Calculated properties

compound	symmetry	system	experimental value	theory	remark	result
PtFe	Pm-3m	-	PtFe (tetraferroplatinum, P4/mmm): density 15.07 g/cm³	DFT-LDA	not the ground state	density 15.74 g/cm³; mean distance to the nearest neighbour 2.581 Å; lattice constant a 2.980 Å; mean distance from the Pt site to its 8 nearest neighbours 2.581 Å
LiAlCl4	P-42c	-	-	GGA-PBEsol	-	density 1.838 g/cm³; mean distance to the nearest neighbour 2.191 Å; lattice constant a 5.658 Å; lattice constant c 9.917 Å; mean distance from the Li site to its 4 nearest neighbours 2.383 Å
Ru4GeP	P4mm	-	-	r2SCAN meta-GGA	-	density 9.970 g/cm³; mean distance to the nearest neighbour 2.323 Å; lattice constant a 3.787 Å; lattice constant c 5.897 Å; mean distance from the Ge site to its 9 nearest neighbours 2.600 Å
NiSiBr6	P4/mmm	-	-	rev-vdW-DF2	-	density 3.822 g/cm³; mean distance to the nearest neighbour 2.464 Å; lattice constant a 4.977 Å; lattice constant c 9.929 Å; mean distance from the Br site to its first shell of neighbours 2.475 Å
Sn2SeO3	R-3m	-	-	r2SCAN meta-GGA	-	density 5.896 g/cm³; mean distance to the nearest neighbour 2.203 Å; lattice constant a 6.855 Å; lattice constant c 15.13 Å; mean distance from the O site to its 3 nearest neighbours 2.122 Å
Mg6CuO7	R-3m	-	-	GGA-PBEsol	-	density 4.075 g/cm³; mean distance to the nearest neighbour 2.103 Å; lattice constant a 2.983 Å; lattice constant c 50.97 Å; mean distance from the Cu site to its 6 nearest neighbours 2.119 Å
La2RuFeSi2	P-4m2	-	-	GGA-PBEsol	-	density 6.793 g/cm³; mean distance to the nearest neighbour 2.590 Å; lattice constant a 4.135 Å; lattice constant c 7.019 Å; mean distance from the La site to its 10 nearest neighbours 3.159 Å
Pb3Hg2Se5	C2/m	-	-	r2SCAN meta-GGA	-	density 8.672 g/cm³; mean distance to the nearest neighbour 2.927 Å; lattice constant a 13.95 Å; lattice constant b 4.231 Å; lattice constant c 10.41 Å; β of the conventional cell 118.0 °
MnNbP2	P-3m1	-	-	GGA-PBE	-	density 6.013 g/cm³; mean distance to the nearest neighbour 2.399 Å; lattice constant a 3.320 Å; lattice constant c 6.071 Å; mean distance from the Nb site to its 6 nearest neighbours 2.546 Å
γ-Si3N4	-	at 4 GPa	Si3N4 (cubic spinel, Fd-3m) at ambient pressure: density 4 g/cm³ (X-ray density, X-ray diffraction)	GGA-PBEsol	-	density 4.061 g/cm³; mean distance to the nearest neighbour 1.798 Å; shortest distance from Si to another atom 1.769 Å
PbGe2SiO8	Pmmm	-	-	GGA-PBE	-	density 6.620 g/cm³; mean distance to the nearest neighbour 1.902 Å; lattice constant a 2.964 Å; lattice constant b 6.549 Å; lattice constant c 6.571 Å; mean distance from the Pb site to its 6 nearest neighbours 2.088 Å
AlB2-type WB2	-	-	a = 3.02, c = 3.05 Å (AlB2 type); WB2 (hexagonal): density 12.75 g/cm³	GGA-PBEsol	-	density 13.08 g/cm³; mean distance to the nearest neighbour 1.962 Å; lattice constant a 3.015 Å; lattice constant c 3.312 Å; mean distance from the W site to its 12 nearest neighbours 2.403 Å
Zr4AlN3	P63/mmc	-	-	GGA-PBE	-	density 6.297 g/cm³; mean distance to the nearest neighbour 2.368 Å; lattice constant a 3.247 Å; lattice constant c 25.06 Å; mean distance from the Zr site to its first shell of neighbours 2.288 Å
Be12Fe	I4/mmm	-	density 2.446 g/cm³ (X-ray density), a = 7.253, c = 4.232 Å (ThMn12 type)	GGA-PBE	-	density 2.584 g/cm³; mean distance to the nearest neighbour 2.133 Å; lattice constant a 7.169 Å; lattice constant c 4.101 Å; mean distance from the Fe site to its 20 nearest neighbours 2.606 Å
LuTaPtZn	P4mm	-	-	r2SCAN meta-GGA	-	density 14.06 g/cm³; mean distance to the nearest neighbour 2.812 Å; lattice constant a 3.320 Å; lattice constant c 6.603 Å; mean distance from the Lu site to its 14 nearest neighbours 3.130 Å
NbTa2	P-3m1	-	-	GGA-PBEsol	-	density 14.29 g/cm³; mean distance to the nearest neighbour 2.822 Å; lattice constant a 4.637 Å; lattice constant c 2.838 Å; mean distance from the Ta site to its 8 nearest neighbours 2.847 Å
Fe5Mn3	Im-3m	-	-	GGA-PBE	-	density 8.170 g/cm³; mean distance to the nearest neighbour 2.447 Å; lattice constant a 5.651 Å; mean distance from the Mn site to its 8 nearest neighbours 2.447 Å
ZrW2N3	P-3m1	-	-	GGA-PBEsol	-	density 13.18 g/cm³; mean distance to the nearest neighbour 2.157 Å; lattice constant a 3.092 Å; lattice constant c 7.624 Å; mean distance from the W site to its 6 nearest neighbours 2.171 Å
AgTaP2	R-3m	-	-	GGA-PBEsol	-	density 8.817 g/cm³; mean distance to the nearest neighbour 2.584 Å; lattice constant a 3.141 Å; lattice constant c 23.19 Å; mean distance from the P site to its 3 nearest neighbours 2.515 Å
Cd5ZnO6	P2/m	-	-	r2SCAN meta-GGA	-	density 7.934 g/cm³; mean distance to the nearest neighbour 2.285 Å; lattice constant a 5.704 Å; lattice constant b 3.289 Å; lattice constant c 8.072 Å; β of the conventional cell 90.14 °
WSSe	P-3m1	-	-	PBE+D3(BJ)	-	density 8.769 g/cm³; mean distance to the nearest neighbour 2.452 Å
α-CsCl	Pm-3m	-0.75% biaxial strain in the (110) plane	unstrained CsCl (CsCl type, Pm-3m): density 3.988 g/cm³	GGA-PBE	-	density 3.791 g/cm³; mean distance to the nearest neighbour 3.615 Å; shortest distance from Cl to its first shell of neighbours 3.615 Å; longest distance from Cl to its first shell of neighbours 3.648 Å; strain normal to the (110) plane 0.612 %
galena (PbS)	-	-	density 7500 kg/m³ (cubic, 299 K), a = 5.94 Å (300 K)	rev-vdW-DF2	-	density 7.498 g/cm³; mean distance to the nearest neighbour 2.981 Å; lattice constant a 5.962 Å; mean distance from the S site to its 6 nearest neighbours 2.981 Å
Mn2OS	R-3m	spins alternating (10-10) planes	-	GGA-PBEsol	-	density 5.159 g/cm³; mean distance to the nearest neighbour 2.220 Å
Cd3ZnO4	P-6m2	-	-	r2SCAN meta-GGA	-	density 6.630 g/cm³; mean distance to the nearest neighbour 2.184 Å; lattice constant a 3.814 Å; lattice constant c 9.279 Å; mean distance from the Cd site to its 5 nearest neighbours 2.272 Å
GaAlP2	R3m	-	-	GGA-PBEsol	-	density 3.246 g/cm³; mean distance to the nearest neighbour 2.361 Å; lattice constant a 3.857 Å; lattice constant c 18.90 Å; mean distance from the Ga site to its 4 nearest neighbours 2.361 Å
epsilon-FeSi	P213	-	density 6.1 g/cm³, a = 4.489 Å (cubic)	GGA-PBEsol	-	density 6.450 g/cm³; mean distance to the nearest neighbour 2.269 Å; lattice constant a 4.421 Å; mean distance from the Fe site to its 13 nearest neighbours 2.529 Å
Mn2NiPd	P4/mmm	-	-	GGA-PBE	-	density 8.570 g/cm³; mean distance to the nearest neighbour 2.592 Å; lattice constant a 2.728 Å; lattice constant c 7.157 Å; mean distance from the Ni site to its 12 nearest neighbours 2.610 Å
Al2PAs	R3m	-	-	GGA-PBE	-	density 2.987 g/cm³; mean distance to the nearest neighbour 2.412 Å; lattice constant a 3.975 Å; lattice constant c 19.48 Å; mean distance from the As site to its 4 nearest neighbours 2.460 Å
Sc5AlN6	P31m	-	-	GGA-PBEsol	-	density 3.668 g/cm³; mean distance to the nearest neighbour 2.051 Å; lattice constant a 6.280 Å; lattice constant c 4.451 Å; mean distance from the Sc site to its 4 nearest neighbours 2.141 Å
AlBAs2	P-6m2	-	-	PBE+D3(BJ)	-	density 3.479 g/cm³; mean distance to the nearest neighbour 2.191 Å; lattice constant a 3.795 Å; lattice constant c 7.180 Å; mean distance from the As site to its 3 nearest neighbours 2.191 Å
Sn2FeNbO6	Pmm2	-	-	GGA-PBE	-	density 5.544 g/cm³; mean distance to the nearest neighbour 1.965 Å; lattice constant a 3.822 Å; lattice constant b 7.816 Å; lattice constant c 4.834 Å; mean distance from the Sn site to its 12 nearest neighbours 2.909 Å